Formula; System; Functional; Remark; EB(C 1s) (adsorbate-free surface E_vac = 0, calibrated to one experimental line) [eV]
α-cristobalite SiO₂ (101) with silanol number αOH = 4.9 nm⁻² (single silanols); "C atom (in C2H5S; bonded to 3 H and C) of the adsorbed product of the step OH* + EtSH → SEt* + H2O, coverage 0.61 per nm²"; PBEsol ΔSCF on r²SCAN+rVV10 geometries; "its lab check passed, but had no case like this; the product may have lower forms"; 290.38